| formula | case | method | remark | result |
|---|---|---|---|---|
| α-cristobalite SiO2(101) with 4.9 single silanols per nm² | reaction O-WF5* + MeNH2 → O-WF4(NHMe)* + HF (co-reactant's ligand exchange; following O-H* + WF6 → O-WF5* + HF; the grafted W is bonded to one O of the surface), 1.63 nm² cell | r2SCAN+rVV10 | - | change in the cell's outward dipole (after the step, with any gaseous product gone, from the surface before the step) -0.08 e Å |
| otherwise clean Si(001)-2×1 | reaction CH3* → CH2* + H* (decomposition of an adsorbed fragment; the group's H moves to a surface Si atom that is bonded to its site, and its C atom bonds to a surface Si atom that is bonded to its site) at neighbouring atoms of two dimers in one row (Si-CH3 and Si-H), periodic cell with a 2.36 nm² cross section | r2SCAN+rVV10 | - | change in the cell's outward dipole (at the transition state, from the surface before the step) 0.08 e Å; Hirshfeld charge of the reacting C atom (at the transition state) -0.11 e; Hirshfeld charge of the reacting H atom (at the transition state) 0.00 e |
| α-Al2O3(0001) covered by 5.1 terminal F and 5.1 bridging F atoms per nm² | etch step *AlF2 + HCl(g) → *AlF2-Cl + H (on 1 O) (HCl splitting its H-Cl bond), periodic slab with a lateral area of 1.37 nm² | r2SCAN+rVV10 | - | change in the cell's outward dipole (with the products adsorbed, from the surface before the step) 0.03 e Å |
| OH-covered a-HfO2 with 6.7 OH sites per nm² | reaction O-ZrCl3* + H2O → O-ZrCl2(OH)* + HCl (co-reactant's ligand exchange; following O-H* + ZrCl4 → O-ZrCl3* + HCl; the grafted Zr is bonded to one O and one OH of the surface), periodic cell with a 1.19 nm² cross section | r2SCAN+rVV10 | one patch of a glass that a learned potential made; the saddle may be that of another motion | change in the cell's outward dipole (at the transition state, from the surface before the step) 0.73 e Å |
| clean GaP(110) surface | reaction PH2C(CH3)3(g) → PHC(CH3)3* + H* (dissociative adsorption; PHC(CH3)3 goes to the Ga atom and H to the P atom) at two bonded surface atoms (bare Ga and bare P), periodic cell with a 1.25 nm² cross section | r2SCAN+rVV10 | - | change in the cell's outward dipole (at the transition state, from the surface before the step) 0.41 e Å; change in the cell's outward dipole (with the products adsorbed, from the surface before the step) 0.18 e Å |
| hydrogen-terminated germanium (111) with one Ge-H bond per top-layer atom | etch step (*Ge)GeHCl2 + H2O(g) → *GeH + GeHCl2(OH)(g) (H2O breaking the last Ge-Ge back bond), periodic slab with a lateral area of 1.25 nm² | r2SCAN+rVV10 | - | change in the cell's outward dipole (at the transition state, from the surface before the step) 0.43 e Å; Hirshfeld charge of the reacting O atom (at the transition state) -0.15 e; Hirshfeld charge of the reacting H atom (at the transition state) 0.08 e; change in the cell's outward dipole (after the step, with any gaseous product gone, from the surface before the step) 0.30 e Å |
| H/Si0.5Ge0.5(100)-(2×1) at a coverage of one H on each dimer atom | etch step (*Ge)(*Si)(*SiH)GeH + H2O(g) → (*Ge)(*SiH)GeH(OH) + *SiH (H2O breaking the Ge-Si back bond), reacting Ge (pre-reaction bonds Ge–H 1.54, Ge–Si 2.40/2.46, Ge–Ge 2.44 Å), 2.40 Å bond broken, 1.22 nm² slab cell | r2SCAN+rVV10 | one random arrangement of the alloy | change in the cell's outward dipole (at the transition state, from the surface before the step) 0.18 e Å; Hirshfeld charge of the reacting Si atom (at the transition state) -0.08 e; Hirshfeld charge of the reacting Ge atom (at the transition state) 0.20 e; Hirshfeld charge of the reacting O atom (at the transition state) -0.18 e; Hirshfeld charge of the reacting H atom (at the transition state) 0.05 e; change in the cell's outward dipole (with the products adsorbed, from the surface before the step) 0.10 e Å |